Computed values

unsupported 6-cation-layer Hf0.5Zr0.5O2 (001) slab cleaved from the antipolar Pbca phase, cations ordered in alternating Hf and Zr planes, 2 HF added to each face of the 53 Å² surface cell, Miller indices for a 10.0 × 5.2 × 5.1 Å cell by r²SCAN+rVV10 (remark: not checked against measurements) => average Bader charge per cation in cation layer 1 from each surface, both sides averaged 2.67 e, average Bader charge per cation in cation layer 2 from each surface, both sides averaged 2.67 e, average Bader charge per cation in cation layer 3 from each surface, both sides averaged 2.67 e
free-standing (11-20) La2O3 slab (hexagonal, P-3m1) comprising 7 cation layers, pristine surface, indexed using lattice parameters 3.9, 3.9 and 6.1 Å by r²SCAN+rVV10 (remark: not checked against measurements) => average Bader charge per cation in cation layer 1 from each surface, both sides averaged 2.03 e, average Bader charge per cation in cation layer 2 from each surface, both sides averaged 2.08 e, average Bader charge per cation in cation layer 3 from each surface, both sides averaged 2.08 e, average Bader charge per cation in cation layer 4 from each surface, both sides averaged 2.08 e
isolated slab of 4 cation layers cleaved from bulk rutile SnO2 (P42/mnm) along the (110) plane, 1 O per face swapped for 2 Cl each, both faces, 2×1 cell of area 43 Å² by r²SCAN+rVV10 (remark: not checked against measurements) => average Bader charge per cation in cation layer 1 from each surface, both sides averaged 2.51 e, average Bader charge per cation in cation layer 2 from each surface, both sides averaged 2.60 e